Simulation summary

When gaseous ZrCpBr (name: bromo(cyclopentadienyl)zirconium) is calculated with ωB97X-D3(BJ), the distance from the Zr centre to the nearest ligand C atom is 2.427 Å, the longest Zr–C distance from the central atom to a ligand is 2.514 Å, the internuclear separation R(Zr–Br) is 2.533 Å and the Br–Zr–Cg angle (Cg = Cp ring centroid) is 177 °.